Calculated properties

r2SCAN run on a-InZnO (In:Zn = 1:5), Zn atom (bonded to 4 O; 3.43 Å from the defect) at an O vacancy holding one H (charge +1; as H on metal; the missing O was bonded to 1 In and 3 Zn; nearest metals Zn at 2.0 Å, Zn at 2.2 Å, In at 2.6 Å, Zn at 2.7 Å and Zn at 3.2 Å) (remark: such values missed their lab check; a learned potential made the glass) finished: quadrupole coupling C_Q of ⁶⁷Zn = -10.6 MHz, field-gradient asymmetry η = 0.35